compound	system	method	result
the transition state of the gas-phase ligand exchange SnCl4 + Ga(CH3)3 → Sn(CH3)Cl3 + Ga(CH3)2Cl	singlet path	ωB97X-D3(BJ)	d(Sn–Cl) of the breaking bond 2.35 Å; Mayer bond order of the breaking Sn–Cl bond 0.82; d(Ga–C) of the breaking bond 2.05 Å; Mayer bond order of the breaking Ga–C bond 0.73; Sn···C separation in the nascent bond 2.70 Å; Mayer bond index for the forming Sn-C bond 0.37
ligand-exchange pathway from SnCl2 + AlH(CH3)2 to SnHCl + Al(CH3)2Cl in the gas phase	-	ωB97X-D3(BJ)	Sn–Cl bond distance (reacting bond, first reactant) 2.35 Å; first-reactant Mayer bond order for the Sn–Cl bond that undergoes reaction 1.01; atomic charge of Sn in the first reactant from Hirshfeld population analysis 0.49 e; internuclear distance of the reacting Al–H bond in the second reactant 1.59 Å; second-reactant Mayer bond order for the Al–H bond that undergoes reaction 0.94; Hirshfeld charge of the aluminum atom in the second reactant 0.55 e